Computed values

HSE06 run on orthorhombic Na2AgAs in #63, (110) slab, top layer Na, then As, from the bulk band edges finished: ionization energy = 3.36 eV